Within r2SCAN+rVV10, a gain peak (mostly the N-H stretch of weakly hydrogen-bonded NH bonded to three Al; the lower in wavenumber of 2 such) in the infrared difference spectrum (after less before, reacting groups only, field normal to the surface, 20 cm-1 line width) of the step O-H* + MoO2Cl2 → O-MoO2Cl* + HCl on AlN(10-10), with one OH on each top Al and one H on each top N (0.9 nm² cell) (remark: the product may have lower forms) is found to have a harmonic wavenumber of 3348 cm^-1.
Within DFT-HSE06, a calcium–tin defect pair (CaHf–SnHf) in monoclinic HfO2 (space group P21/c, No. 14) (charge -1, spin 1/2, about C1 symmetry, nucleus: Sn with 6 O at 2.00 to 2.13 Å, part of the defect, 2.0 Å from the atom with the most spin) (remark: this charge is never the stable one; the isotropic part lacks core polarization) is found to have an isotropic ¹¹⁹Sn hyperfine coupling constant A_iso of 137 MHz and an A_dip(¹¹⁹Sn) (A∥ = A_iso + 2A_dip) of 6.22 MHz.
Within HSE06 on r2SCAN+rVV10 geometries, Ca/W co-substituted Pca2₁ ZrO2 (Ca on 6.25% of cation sites, W on 6.25% of cation sites) (zero stress, single Zr28Ca2W2O64 SQS, lowest-energy unconstrained switching path found, 32 f.u. reversed) is found to have a computed VBM–CBM gap (at the transition state) of 4.20 eV.
A Ga atom (neighbours O at 1.92, 1.93, 1.98 and 2.06 Å; H at 1.66 Å; nearest metal Zn at 2.88 Å; 1.66 Å from the defect) at an O vacancy holding one H (charge +1; as H on metal; the missing O was bonded to 1 In, 1 Ga and 1 Zn; nearest metals Zn at 2.0 Å, Ga at 2.0 Å, In at 2.9 Å, Ga at 3.1 Å and Ga at 3.2 Å) in In-Ga-Zn oxide (amorphous, 1:2:1 metal atomic ratio) was studied in r2SCAN ΔSCF (remark: not checked against measurements; a learned potential made the glass; without the cell's charged background, about 0.2 eV higher per unit of positive charge), where its E_B(Ga 2p) − ⟨E_B(Ga 2p, defect-free film)⟩ equals 0.38 eV.
Within DFT-r2SCAN, BaZrO3 (space group Pm-3m) (cubic perovskite structure, in tension along [111], other stresses relaxed) is found to have an elastic modulus E in the small-strain limit of 230 GPa.
the reaction Al(CH3)2BrCl* → Al(CH3)2Cl* + Br* on Al-terminated D023-ZrAl3(110) was studied in harmonic transition-state theory on r2SCAN+rVV10//rev-vdW-DF2 (remark: the same calculation in rev-vdW-DF2 missed its lab check on barriers; DFT didn't follow the whole path), where its lg(k_fwd/s⁻¹) at 200 °C equals 7.6, its lg(k_fwd/s⁻¹) at 300 °C equals 8.5, its lg(k_fwd/s⁻¹) at 400 °C equals 9.2 and its log10 of the reverse rate constant in s⁻¹ at 300 °C, per site at unit coverages equals 4.0.
O2* → 2 O* on Rh(211) with 1.7 nm⁻² of preadsorbed hexafluoroacetylacetonate (1.78 nm² cell, hfac: hexafluoroacetylacetonate) was studied in optB88-vdW//rev-vdW-DF2 (remark: the same calculation in rev-vdW-DF2 missed its lab check on clean surfaces' barriers; the layer has a lower arrangement that the search missed; the search may have missed a lower arrangement of the layer; the clean surface's cell may differ in width), where its ΔΔE_TS (covered − clean, each vs. gas phase) equals 0.18 eV.
the surface reaction SiCl2F_ads → SiCl2_ads + F_ads on CoSi2(110), Co/Si termination was studied in rev-vdW-DF2 (remark: not checked against measurements), where its energy of reaction with all species adsorbed separately equals 0.29 eV.
an O vacancy with added S near the interface of amorphous Al2O3 on amorphous SiO2 (0.6 Å into the amorphous Al2O3 from interface 1) was studied in DFT-r2SCAN (remark: one site in one model; not checked against measurements), where its energy of the passivation reaction exchanging atoms with orthorhombic S8 (negative if exothermic), Fermi energy at mid-gap of amorphous Al2O3 equals -1.42 eV and its passivation reaction energy (negative if exothermic) from H2S, releasing H2, Fermi level at mid-gap of amorphous Al2O3 equals -1.14 eV.
Within PBEsol ΔSCF on r2SCAN+rVV10 geometries, a C atom (bonded to O and 2 C, and to Co of the surface) of intact adsorbed acetone on adsorbate-free Co(0001) (at a coverage of 1.19/nm²) is found to have a C 1s BE (vs. E_F, one-point calibration to experiment) of 285.24 eV.
N on P's site next to O on P's site in zinc-blende InP (space group F-43m) (charge 0, spin 1/2, about Cs symmetry, nucleus: P with 4 In at 2.56 Å, 6.55 Å from the atom with the most spin, mean of 2 alike) was studied in DFT-HSE06, where its site spin magnetisation (Voronoi-cell integration) equals 0.012 electrons, its integrated s spin density inside the atomic PAW sphere equals 0.002 electrons and its integrated p spin density inside the atomic PAW sphere equals 0.006 electrons.
Hafnium-site cadmium (CdHf) in 1T-HfS2 was studied in DD-RSH-CAM, where its shortest Cd–S bond length, q = 0 equals 2.48 Å, its magnitude of the Cd displacement from its lattice site for defect charge 0 equals 0.56 Å, its shortest Cd–S bond length, q = -1 equals 2.64 Å and its magnitude of the Cd displacement from its lattice site for defect charge -1 equals 0.01 Å.
The band of the rock of CH2 bonded to two Mo and N (mixed with the twist of CH2 bonded to two Mo and N; one mode per cell) at the reacting site after the step NMe2* → MeN=CH2* + H* (earlier: NMe2 is adsorbed alone) on adsorbate-free Mo(110) (in-plane cell area of 1.1 nm²) was studied in r2SCAN+rVV10 (remark: such values missed their lab check in r2SCAN+rVV10; the product may have lower forms), where its harmonic wavenumber equals 594 cm^-1 and its harmonic frequency of the deuterated isotopologue (D replacing H) equals 427 cm^-1.
Within LAK on r2SCAN geometries, an O atom (bonded to 2 Ga and 1 Zn; 3.68 Å from the defect) at interstitial H (charge -1; as a hydroxyl; nearest metals Zn at 2.4 Å, Ga at 2.4 Å, Ga at 2.4 Å, Zn at 2.5 Å and Ga at 2.6 Å) in amorphous Ga-Zn oxide (Ga:Zn = 2:1) (remark: such values missed their lab check; a learned potential made the glass; metals trap two of the electrons; includes a lasting rearrangement of the glass) is found to have a ¹⁷O quadrupole coupling constant (C_Q) of 5.31 MHz.
Li on Ga's site next to O on N's site in wurtzite GaN (space group P63mc) (charge +1, spin 1, about C1 symmetry, nucleus: Ga with 4 N at 1.93 to 1.95 Å, 1.95 Å from the atom with the most spin, the 2nd highest in isotropic coupling's size of 3 such) was studied in DFT-HSE06, where its ⁶⁹Ga quadrupolar coupling constant C_Q equals 14.2 MHz, its η equals 0.26, its site spin magnetisation (Voronoi-cell integration) equals -0.005 electrons, its integrated s spin density inside the atomic PAW sphere equals -0.006 electrons, its integrated p spin density inside the atomic PAW sphere equals -0.009 electrons and its atomic d spin population ρ_d (PAW sphere) equals 0.009 electrons.
4H-SiC(000-1):H (1 ML H on the top C layer) after substitution of 6.1 H nm⁻² by Cl (surface area of 0.98 nm² per cell) was studied in r2SCAN+rVV10 (remark: on the hexagonally stacked one of this polytype's two terraces; this method missed its lab check on level shifts), where its valence band edge of the top half of the slab, referenced to the vacuum level equals -6.03 eV and its conduction band minimum of the slab's upper half relative to vacuum equals -3.25 eV.